formula, system, method, transition-state Bader charge of the reacting O atom [e], transition-state Bader charge of the reacting H atom [e], transition-state Bader charge of the reacting Hf atom [e], transition-state Bader charge of the reacting Cl atom [e]
α-cristobalite SiO2(101) with 4.9 single silanols per nm², "reaction B-O-H* + HfCl4 → B-O-HfCl3* + HCl (next cycle's ligand exchange; following O-H* + BCl3 → O-BCl2* + HCl and then O-BCl2* + H2O → O-BCl(OH)* + HCl and then O-BCl(OH)* + H2O → O-B(OH)2* + HCl; the grafted B is bonded to one O of the surface), 1.63 nm² cell", r²SCAN+rVV10, -1.48, 0.48, 2.56, -0.50